Computed values

Formula; Space group; Functional; Result
Tl3CaPu2S6; C2/m; r2SCAN+rVV10; "mean Bader basin volume (Tl) 29.9 Å³; mean Bader basin volume (Ca) 13.5 Å³; mean Bader basin volume (Pu) 19.6 Å³; mean Bader basin volume (S) 29.0 Å³"
Ba2Au4Ga3Ge; #115; DFT-r2SCAN; "mean Bader basin volume (Ba) 25.3 Å³; mean Bader basin volume (Au) 26.6 Å³; mean Bader basin volume (Ga) 17.2 Å³; mean Bader basin volume (Ge) 19.9 Å³"